Simulation summary

With r2SCAN meta-GGA, we obtain for magnesium germanium nitride (space group I-42d) a magnetic moment of 0.00 μB/atom.
With r2SCAN meta-GGA, we obtain for CsTlI3 (space group Cm) a magnetic moment of 0.00 μB/atom.